First-principles data

compound  symmetry  system  observed  functional  calculated band gap [eV]
Mg2Zn2SeTe3  P-4m2  +1.5% shear strain between [100] and [001]  -  r²SCAN  2.17
V$_3$Pd$_2$  I4/mmm, tetragonal  -  -  HSE12s  0.00
Mg2Zn3O5  I-4m2  at 6 GPa  Zn0.6Mg0.4O (alloy, wurtzite, P63mc): optical gap 4.35 eV (film, 298 K, direct-gap plot, excitonic edge, barrier layer, optical transmittance)  r2SCAN0  4.29
CaCuPtSi2  I-4m2  +1.2% biaxial strain in the (001) plane  -  r²SCAN  0.00
BaMgOPo  P63mc  +3% biaxial strain in the (0001) plane  -  HISS+SOC  2.17
Ti$_3$Zn$_2$In  Cmmm, orthorhombic  -  -  HSE  0.00
cubic CaTiO3  Pm-3m  -  CaTiO3 (perovskite, Pnma): band gap 3.49 eV (commercial sample)  r²SCAN  2.33
YCuS$_2$  P2/m, monoclinic  -  -  mBEEF  1.62